First-principles data

1. alpha-quartz silicon dioxide in P3221, hydrogen interstitial complexed with sulfur at the oxygen position (H_i–S_O), q = +1: r2SCAN Q_Si (Bader, single atom at r = 2.3 Å from the defect centre) 3.14 e, Q_Si (Bader, single atom at r = 2.4 Å from the defect centre) 3.13 e, Q_O (Bader, single atom at r = 2.5 Å from the defect centre) -1.61 e, average Bader charge of 3 O atoms 2.7 Å from the defect center -1.61 e, Q_O (Bader, single atom at r = 2.9 Å from the defect centre) -1.60 e, Q_Si (Bader, single atom at r = 3.2 Å from the defect centre) 3.23 e
2. amorphous HfO2 with 6.7 OH per 100 Å² of surface, reaction HfCl4 → HfCl3* + Cl* at a full inhibitor layer of bis(dimethylamino)dimethylsilane (bound by SiMe2(NMe2)2 + H* → SiC4H12N* + C2H7N; 1.7 per nm²), 1.19 nm² periodic slab, gas held at 10 Pa: transition-state theory on ωB97M-V//r2SCAN+rVV10 (remark: not checked against measurements; includes a rearrangement of the surface; one patch of a glass that a learned potential made; with estimated vibrations) log k (base 10, k in s⁻¹) for the surface reaction from the adsorbed state at 250 °C 1.3
3. CF on a (2×2)-O overlayer at hcp hollows on Ru(0001), θ_O = 1/4 ML, adsorbed without dissociation, 0.99/nm²: r2SCAN+rVV10 (remark: at best metastable, as a reacted form is lower in r2SCAN+rVV10) net Bader charge of the adsorbate -0.43 e, adsorption-induced work function change 0.17 eV, unsigned net spin moment of the adsorbate by Hirshfeld population analysis 0.00 μB
4. IGZO in P2/m, nitrogen interstitial (N_i), no cation disorder, net spin moment per supercell 0 μB in charge state +3 and 1 μB in charge state +2: HSE06 (remark: an unsure charge correction; from an extrapolated curve; such barriers missed their lab check, and real ones can be far lower) classical thermal barrier for electron capture from the 1D configuration-coordinate model, starting charge state +3 0.06 eV